Compound & System & Functional & Remark & Result \\
\hline
Si(111) with one H on each top Si atom & etch step (*Si)SiF3 + HF(g) + NH3(g) → *SiH + NH3(g) + SiF4(g) (HF breaking the last Si-Si back bond, with NH3 as the proton's relay; once the site has reacted with 2 HF), 1.15 nm² surface cell & r²SCAN+rVV10 & - & ΔE$_{ZPE}$ for the barrier measured from the adsorbed state 0.08 eV; ΔZPE of the transition state relative to the separated reactants 0.24 eV; ZPE correction to ΔE$_{coads}$ of both molecules before reaction 0.15 eV; change in zero-point energy from the separated reactants to the separated products 0.02 eV \\
Ge(111), with one H on each top Ge atom & etch step (*Ge)GeF3 + HF(g) → *GeH + GeF4(g) (HF breaking the last Ge-Ge back bond; once the site has reacted with 2 HF), 1.25 nm² cell & r²SCAN+rVV10 & other bonds change too & zero-point vibrational energy (ZPVE) correction to the barrier height from the adsorbed state -0.15 eV; ΔZPE (separated reactants → TS) -0.08 eV \\